At the r2SCAN+rVV10 level, the etch step (*Si)SiHCl2 + HCl(g) → *SiH + SiHCl3(g) (HCl breaking the last Si-Si back bond) on Si(111) surface with each topmost Si atom bonded to one H atom (cell area 1.15 nm²) shows a newly formed Si–H bond distance in the product state of 1.50 Å.
According to r2SCAN+rVV10, the etch step H(g) → H (on its neighbour Si), with the surface's Ge-Si parted (the first reaction of H• near the Ge-Si dimer bond of (*Si)2(*SiF)GeF) on Si0.5Ge0.5(100)-(2×1) with its dimer atoms each bearing one F (1.22 nm² cell, Si site starting with one 1.59 Å bond to F and 2.38, 2.39 and 2.46 Å bonds to Ge) (remark: its electronic state is in doubt; one random arrangement of the alloy) has a d(Si–H) of the new bond in the product of 1.49 Å.